1. orthorhombic Co₂NiSi₆ (Cmcm): r²SCAN (remark: doubtful: it includes the strain energy of another functional's geometry) ΔE relative to the I4/mmm configuration -3.454 meV atom⁻¹